First-principles data

zinc-blende ZnSe (F-43m), +1.5% biaxial strain in the (001) plane by DFT-r2SCAN => computed band gap Eg 1.78 eV [measured: unstrained ZnSe (F-43m): band gap 2.82 eV]
Ga2Al3P5 (R3m) by BLYP => E_form -0.71 eV/atom
CdSn2O3 (C2/m), +2.4% uniaxial strain along [010], other dimensions held by DFT-r2SCAN => computed band gap Eg 1.35 eV
SiGe7 (Amm2, orthorhombic), [100]–[010] shear strain: +2.4% by DFT-PBE => E_strained − E_unstrained 1.402 meV atom⁻¹, τ_shear 0.823 GPa